DFT results

bare W(110), reaction Hf(NEtMe)4 → C12H31HfN4* + H* (by C-H scission; Hf(NEtMe)4 = tetrakis(ethylmethylamido)hafnium) at a full inhibitor layer of aniline (bound by aniline → C6H6N* + ½ H2; 2.7 per nm²), less one molecule per cell,, 1.48 nm² cell
functional: r2SCAN+rVV10
remark: an unconfirmed saddle
q_Bader of the reacting W atom at the transition state: 0.22 e
q_Bader of the reacting C atom at the transition state: 0.18 e
q_Bader of the reacting H atom at the transition state: -0.19 e

amorphous HfO2 with 6.7 OH per nm², reaction O-H* + HfCp(NMe2)3 → O-Hf(C5H5)(NMe2)2* + HNMe2 (HfCp(NMe2)3 = (cyclopentadienyl)tris(dimethylamido)hafnium) at a full inhibitor layer of acetic acid (bound by AcOH + OH* → C2H3O2* + H2O; 6.7 per nm²), less one molecule per cell,, 1.19 nm² cell, gas at 10 Pa
functional: transition-state theory on r2SCAN+rVV10
remark: not checked against measurements; a surface atom is drawn up, over an unknown barrier; from a constrained structure, not a true saddle; one patch of a glass that a learned potential made; other bonds change too; the inhibitors move aside, over an unknown barrier; the separated products may be too high; the top may be a constrained point on the way into the layer; with estimated vibrations
log10 of the site-normalized net reaction rate in s⁻¹ at 150 °C, with competing channels neglected: -22.8
log10 of the site-normalized net reaction rate in s⁻¹ at 250 °C, with competing channels neglected: -19.8
log10 of the site-normalized net reaction rate in s⁻¹ at 350 °C, with competing channels neglected: -17.7

TiN (100), bare, reaction Mo(CO)6 → Mo(CO)5* + CO* at a full inhibitor layer of bis(dimethylamino)dimethylsilane (bound by SiMe2(NMe2)2 → SiC4H12N* + C2H6N*; 1.1 per nm²), A = 1.78 nm² per cell
functional: optB88-vdW//r2SCAN+rVV10
remark: not checked against measurements
reaction energy from the separated reactants to the adsorbed products: -0.40 eV

non-crystalline SiO2 with 4.1 surface OH groups per square nanometer, reaction O-H* + AlH3(NMe3) → O-AlH2(NMe3)* + H2 (AlH3(NMe3) = trihydrido(trimethylamine)aluminium) at a full inhibitor layer of (dimethylamino)trimethylsilane (bound by SiMe3(NMe2) + H* → SiC3H9* + C2H7N; 2.8 per nm²), less one molecule per cell,, A = 1.45 nm² per cell
functional: r2SCAN+rVV10
remark: one patch of a glass that a learned potential made; the slab has a lower form
r‡(H–H) of the reacting pair: 0.98 Å
smaller reactive Al-O separation at the transition state: 2.07 Å
longer forming-or-breaking Al-O distance at the TS: 2.49 Å
d(O–H) of the reacting pair at the TS: 1.23 Å
d(Al–H) of the reacting pair at the TS: 1.77 Å

bare Ru(0001), bis(ethylcyclopentadienyl)ruthenium adsorbed on a full inhibitor layer of hexanethiol (bound by HexSH → C6H13S* + ½ H2; 5.7 per nm²), less one molecule per cell,, 1.57 nm² cell, gas at 10 Pa
functional: transition-state theory on rev-vdW-DF2//r2SCAN+rVV10
remark: not checked against measurements; with estimated vibrations
log₁₀ of the equilibrium fractional surface coverage of the undissociated molecule at 250 °C, reactions excluded: -9.7

Cu (111), bare, reaction CoCp(CO)2 → Co(C5H5)(CO)* + CO* (CoCp(CO)2 = dicarbonyl(cyclopentadienyl)cobalt) at a full inhibitor layer of aniline (bound by aniline → C6H6N* + ½ H2; 5.4 per nm²), less one molecule per cell,, A = 1.48 nm² per cell
functional: r2SCAN+rVV10
d(Co–C) of the reacting pair at the TS: 2.92 Å
d(Co–Cu) of the reacting pair at the TS: 2.56 Å
d(C–Cu) of the reacting pair at the TS: 1.84 Å

Ge(100)-(2×1):H with one H per dimer atom, reaction Ge-H* + Hf(NMe2)4 → Ge-NMe2* + HfH(NMe2)3 (Hf(NMe2)4 = tetrakis(dimethylamido)hafnium), 1.28 nm² supercell, gas pressure 10 Pa
functional: transition-state theory on ωB97M-V//r2SCAN+rVV10
remark: r2SCAN+rVV10 missed its lab check on sticking probabilities; a lower path may exist; with estimated vibrations
log10 of the site-normalized net reaction rate in s⁻¹ at 150 °C, with competing channels neglected: -6.2
log10 of the site-normalized net reaction rate in s⁻¹ at 250 °C, with competing channels neglected: -5.0
log10 of the site-normalized net reaction rate in s⁻¹ at 350 °C, with competing channels neglected: -4.5
log10 of the site-normalized net reaction rate in s⁻¹ at 450 °C, with competing channels neglected: -4.1